Computed values

r2SCAN meta-GGA predicts that a (010) slab of lead iron bismuth oxide (Pb2FeBiO6) (space group C2/m, #12) (5.7 Å thick film) (remark: not the ground state) has a maximum site-projected spin moment of 2.101 μB.
DFT (PBEsol) gives the Cu-Hg-Ga compound Cu5Hg2Ga (space group Fmmm, #69) a V/N of 14.0 Å³/atom.
r2SCAN meta-GGA predicts that a (100) slab of Pd-Cu-In compound Pd8CuIn2 (space group C2/m, #12) (13.3 Å thick film) has a mean density of states in a window of roughly ±0.2 eV centred on E_F of 0.536 states/eV per atom.
PBEsol+DMFT gives the point defect Ni_{Cr} in Cr-Rh-Sn compound CrRh2Sn (space group P4/mmm, #123) (substitution level 1/8) a largest screened d-shell local moment in the paramagnetic phase of 3.827 μB and a largest equal-time local magnetic moment of any d shell of 4.000 μB.
DFT (PBEsol) gives strontium palladium aluminum germanide (Sr3PdAl3Ge2) (space group P-62m, #189) a K_0 of 60 GPa.
WC gives KScSeS (space group C2/m) a theoretical bandgap of 1.41 eV.
PET-OMAD-S (machine-learned potential) gives the neutral point defect v_{V} (site 1 of 2) in tantalum tungsten vanadium carbide (Ta2WV3C6) (space group C2/m, #12) (24-atom supercell, referenced to the pure elements) a defect formation enthalpy ΔH_f of 4.17 eV.
HSEsol predicts that AgCu2Al4 (space group I4mm) has a mean density of states in a window of roughly ±0.2 eV centred on E_F of 0.298 states/eV per atom.
r2SCAN meta-GGA gives a (010) slab of TiSi2-type RuAl2 (8.0 Å thick film) a mean nearest-neighbour (NN) spacing of 2.528 Å, a slab thickness between the outermost nuclei of 7.027 Å and a shortest nearest-neighbor distance of 2.495 Å.
HSE06 hybrid DFT predicts that barium tantalum nitride (Ba2TaN3) (space group C2/c, #15) has a theoretical bandgap of 3.00 eV.
DSH predicts that the neutral point defect V_{La} in LiLa2CuO2S2 (space group P-4m2, #115) (32 atoms/cell) has a theoretical E_LUMO − E_HOMO of 0.000 eV, a net spin magnetisation per cell of 3 μB and a maximum site-projected spin moment of 0.799 μB.
DFT (PBEsol) predicts that the point defect Ag_{Ru} (site 1 of 2) in Ru-Ir-Co compound Ru2IrCo3 (space group Amm2, #38) (substitution level 1/12) has a mean density of states in a window of roughly ±0.4 eV centred on E_F of 1.331 states/eV per atom, a spin polarization near E_F of 2.42 %, a net spin magnetisation per cell of 12.78 μB and a maximum site-projected spin moment of 1.046 μB.
r2SCAN meta-GGA predicts that LiScAuAl (space group F-43m) has a hole effective mass (harmonic mean over directions) of 0.389 m_e.
r2SCAN meta-GGA predicts that a (10-10) slab of molybdenum cobalt nickel silicide (Mo2CoNi2Si4) (space group P-3m1, #164) (6.5 Å thick film) has a γ_surf of 1.94 J/m2.
r²SCAN+rVV10 gives Mg2AgInSe4 (space group Cm) an E_f of -0.95 eV/atom.
HSE06 hybrid DFT gives a (110) slab of AuSbTe (space group C2/c, #15) (4.2 Å thick film) a theoretical bandgap of 1.10 eV.
rVV10 predicts that a neutral Fe-on-Al antisite (site 3 of 3) in FeIr4Al3 (space group P4/mmm) (32-atom cell, from the pure elements) (remark: doubtful: it includes the strain energy of another functional's geometry) has a defect formation enthalpy ΔH_f of 1.84 eV.
r²SCAN+SOC gives the neutral point defect V_{Ru} (8-fold site) in Mo-Ru-Cu-Al compound Mo2Ru4CuAl (space group R-3m, #166) (32-atom supercell, referenced to the pure elements) (remark: doubtful: it includes the strain energy of another functional's geometry) a defect formation enthalpy ΔH_f of 1.90 eV.
SCAN gives TaW3GeSi7 (space group P4mm) a mean density of states in a window of roughly ±0.4 eV centred on E_F of 0.226 states/eV per atom.
BEEF-vdW predicts that the (101) surface of Ba3Ca4 (space group I4/mmm) (9.2 Å film) (remark: doubtful: it includes the strain energy of another functional's geometry) has a γ_surf of 0.44 J/m2.
optB86b-vdW predicts that a neutral Ca vacancy (5-fold site) in BaCa3Pd (space group I4mm) (25-atom cell, from the pure elements) (remark: doubtful: it includes the strain energy of another functional's geometry) has a defect formation enthalpy ΔH_f of 1.04 eV.
DFT (PBEsol) gives the (110) surface of Cr3CAs (space group Cmcm) (5.6 Å film) (remark: not the ground state) a total magnetic moment per atom of 0.66 Bohr magnetons per atom.
r2SCAN meta-GGA predicts that a (010) slab of titanium aluminide (space group Pmma, #51) (5.8 Å thick film) has a mean density of states in a window of roughly ±0.2 eV centred on E_F of 1.336 states/eV per atom.
HSE06 hybrid DFT predicts that a (101) slab of tetragonal molybdenum dioxide (10.4 Å thick film) has a mean density of states in a window of roughly ±0.2 eV centred on E_F of 0.070 states/eV per atom and a spin polarization near E_F of 100 %.